Computed values

orthorhombic ordered W0.5Mo0.5Se2 (No. 51), (100) plane strained biaxially by +3% / PBE+D3(BJ) / distance from tungsten to the furthest atom in its first coordination sphere: 2.554 Å / out-of-plane strain normal to (100): -1.134 %
tetragonal ordered BaTi0.5Zr0.5O3 (No. 123) / AM05 / computed smallest valence-to-conduction band gap at the same k-point: 2.036 eV
ZrHf3Si4 (Pm) / r2SCAN / Hf-site bond length averaged over the 7 nearest neighbours: 2.753 Å
tetragonal Nb2S5 (No. 139) / MACE-MPA-0 (machine-learned potential) / VRH shear modulus G: 11.52 GPa / Young's modulus E in the Hill approximation: 32.05 GPa / elastic modulus C11: 69.30 GPa / elastic modulus C12: 55.38 GPa / elastic modulus C13: 36.23 GPa / elastic modulus C33: 56.09 GPa